First-principles data

| Formula | Space group | Method | Total energy with respect to the Cccm structure [meV/atom] |
|---|---|---|---|
| Ta | Fd3̄m, No. 227 | spline MEAM (force field) | 145.4 |